Computed values

Task: estimate the HSE06 result for In2Al2N3As in C2 (on the lattice of In2Al2N3P).
Answer: theoretical band gap 0.97 eV

Task: estimate the r²SCAN result for brookite TiO2 (+6.75% shear, axes [100] and [001]).
Answer: theoretical band gap 2.76 eV
Experimentally, unstrained TiO2 (brookite, Pbca) has a band gap of 3.0 eV.